DFT results

Q: What does r2SCAN+rVV10 give for CsBiGeS4 (space group P21/c)?
A: The elastic stiffness C44 is 10.1 GPa, the elastic stiffness C55 is 8.5 GPa, the elastic stiffness C66 is 13.8 GPa, the elastic stiffness C15 is 8.6 GPa, the elastic stiffness C25 is -1.6 GPa and the elastic stiffness C35 is -1.1 GPa.

Task: estimate the r²SCAN result for monoclinic lanthanum cobalt germanide (La<sub>3</sub>Co<sub>2</sub>Ge<sub>4</sub>) (space group C2/m).
Answer: elastic stiffness C46 0.8 GPa

Task: estimate the r²SCAN result for hexagonal iron aluminum silicide (Fe<sub>3</sub>Al<sub>9</sub>Si) (space group P6<sub>3</sub>/mmc).
Answer: elastic stiffness C11 247 GPa, elastic stiffness C12 83.4 GPa, elastic stiffness C13 48.8 GPa, elastic stiffness C33 245 GPa and elastic stiffness C44 87.5 GPa

Q: What does r²SCAN give for La2Ni2Rh (space group Immm) (remark: elastically unstable)?
A: The elastic stiffness C11 is 148 GPa, the elastic stiffness C12 is 81.8 GPa, the elastic stiffness C13 is 66.5 GPa, the elastic stiffness C22 is 147 GPa, the elastic stiffness C23 is 67.7 GPa and the elastic stiffness C33 is 123 GPa.

Q: What does r²SCAN give for monoclinic Y<sub>6</sub>C<sub>2</sub>PSe<sub>3</sub> (space group C2/m)?
A: The elastic stiffness C46 is -5.8 GPa.

Task: estimate the r²SCAN result for Zr2Se2S (space group C2/m).
Answer: elastic stiffness C11 138 GPa, elastic stiffness C12 42.2 GPa, elastic stiffness C13 50.7 GPa, elastic stiffness C22 141 GPa, elastic stiffness C23 58.2 GPa and elastic stiffness C33 118 GPa

Task: estimate the r2SCAN+rVV10 result for CuPt-ordered InAs<sub>0.5</sub>P<sub>0.5</sub>.
Answer: elastic stiffness C11 114 GPa, elastic stiffness C12 44.3 GPa, elastic stiffness C13 37.2 GPa, elastic stiffness C33 121 GPa, elastic stiffness C44 27.2 GPa and elastic stiffness C14 -10.3 GPa

Q: What does r²SCAN give for monoclinic VAsO<sub>4</sub> (space group P2<sub>1</sub>/c)?
A: The elastic stiffness C44 is 25.1 GPa, the elastic stiffness C55 is 45.4 GPa, the elastic stiffness C66 is 49.5 GPa, the elastic stiffness C15 is 16.3 GPa, the elastic stiffness C25 is -3.3 GPa and the elastic stiffness C35 is -11.1 GPa.

Task: estimate the r2SCAN+rVV10 result for orthorhombic Pb<sub>2</sub>Sb<sub>2</sub>S<sub>5</sub> (space group Pnma).
Answer: elastic stiffness C11 41.9 GPa, elastic stiffness C12 20.5 GPa, elastic stiffness C13 23.6 GPa, elastic stiffness C22 88.9 GPa, elastic stiffness C23 30.3 GPa and elastic stiffness C33 56.3 GPa

Task: estimate the r²SCAN result for HfPtAl (space group P-62m).
Answer: elastic stiffness C11 237 GPa, elastic stiffness C12 112 GPa, elastic stiffness C13 171 GPa, elastic stiffness C33 193 GPa and elastic stiffness C44 93.6 GPa

Task: estimate the r²SCAN result for LaAlSe2 (space group Pm).
Answer: elastic stiffness C46 0.3 GPa

Q: What does r²SCAN give for tetragonal AlSr<sub>2</sub>O<sub>3</sub>F (space group P4/nmm)?
A: The elastic stiffness C11 is 204 GPa, the elastic stiffness C12 is 108 GPa, the elastic stiffness C13 is 64.2 GPa, the elastic stiffness C33 is 186 GPa, the elastic stiffness C44 is 55.4 GPa and the elastic stiffness C66 is 121 GPa.

Q: What does r²SCAN give for tetragonal Sm<sub>2</sub>PdGa<sub>12</sub> intermetallic (space group P4/nbm)?
A: The elastic stiffness C11 is 121 GPa, the elastic stiffness C12 is 50.4 GPa, the elastic stiffness C13 is 59.3 GPa, the elastic stiffness C33 is 166 GPa, the elastic stiffness C44 is 54.0 GPa and the elastic stiffness C66 is 41.7 GPa.

Task: estimate the r2SCAN+rVV10 result for hexagonal barium manganese selenide (BaMnSe<sub>3</sub>) (space group P6<sub>3</sub>/mmc) (remark: elastically unstable).
Answer: elastic stiffness C11 78.7 GPa, elastic stiffness C12 31.0 GPa, elastic stiffness C13 24.8 GPa, elastic stiffness C33 82.5 GPa and elastic stiffness C44 -5.3 GPa

Q: What does r²SCAN give for Ti6ON2 (space group P-31m)?
A: The elastic stiffness C11 is 409 GPa, the elastic stiffness C12 is 76.3 GPa, the elastic stiffness C13 is 88.7 GPa, the elastic stiffness C33 is 411 GPa, the elastic stiffness C44 is 64.3 GPa and the elastic stiffness C15 is 46.1 GPa.

Task: estimate the r²SCAN result for monoclinic vanadium nitride (V<sub>32</sub>N<sub>3</sub>) (space group P2/m).
Answer: elastic stiffness C11 287 GPa, elastic stiffness C12 154 GPa, elastic stiffness C13 180 GPa, elastic stiffness C22 329 GPa, elastic stiffness C23 147 GPa and elastic stiffness C33 295 GPa